* gas-phase addition of HCl to Ta((CH3)3CN)(N(CH3)2)3 giving Ta((CH3)3CNH)(N(CH3)2)3Cl: ωB97X-D3(BJ) reaction entropy at 298 K and 1 bar -152.3 J/(mol K), zero-point contribution to the reaction enthalpy 20.3 kJ/mol